Calculated properties

Q: What does HSEsol give for the (10-11) surface of Ag3CuIn3 (P63/mmc) (7.6 Å film) (remark: doubtful: it includes the strain energy of another functional's geometry)?
A: The γ_surf is 0.84 J m⁻².